crystal, symmetry, case, functional, remark, result
tetragonal Ba4RhO6 (barium rhodium oxide), #139, "V_O⁰ (next to 6 Ba), relative to the pure elements, supercell of 33 atoms", r²SCAN, -, E_f 4.04 eV
monoclinic KRhSeS, #12, -, rVV10, doubtful: it includes the strain energy of another functional's geometry, mixing energy relative to KRhSe2 and KRhS2 in the P-3m1 structure 11.67 meV per atom
CaZn2, P63/mmc, "neutral Zn vacancy (6-fold site), 36-atom cell", GGA-PBEsol, -, density of states within about 0.4 eV of the Fermi energy 0.486 states/eV per atom
tetragonal SrLaRu2Si2 (strontium lanthanum ruthenium silicide), #99, "Ru_La⁰, 24-atom supercell", HSE, -, density of states within about 0.4 eV of the Fermi energy 0.516 states/eV per atom
tetragonal Ba2IrO4 (barium iridium oxide), #123, "Cl_O, on 1 of 16 sublattice sites", TASK, not the ground state, M_tot per cell 11 μB; highest spin moment of any atom 1.756 μB
monoclinic Ge5Te6, #12, "V_Ge⁰ (site 1 of 3), 33-atom host supercell, Ge-rich regime", PET-MAD-S 1.6 (machine-learned potential), doubtful: it includes the strain energy of another functional's geometry, E_f 1.20 eV
Cd4Zn2S3Te3, P1, "neutral Cd vacancy (site 2 of 4), 24-atom cell, from the pure elements", r2SCAN+rVV10, -, E_f 2.57 eV
orthorhombic YLuLa6O2 (yttrium lutetium lanthanum oxide), #51, -, r²SCAN, -, formation energy per atom -1.24 eV atom⁻¹